DD-PBE0 on HSE06 geometries gives the point defect Cr(Si) in α-quartz silica (charge +1, spin 1/2, about C2 symmetry, nucleus: O with 2 Si at 1.60 to 1.63 Å, 3.5 Å from the atom with the most spin, mean of 2 alike) a ¹⁷O Fermi contact term of -0.95 MHz, a uniaxial hyperfine constant b of the oxygen-17 nucleus (A∥ = a + 2b) of -0.42 MHz, a ¹⁷O nuclear quadrupole coupling e²Qq/h of -5.56 MHz and a local spin population from Voronoi analysis of 0.001 electrons.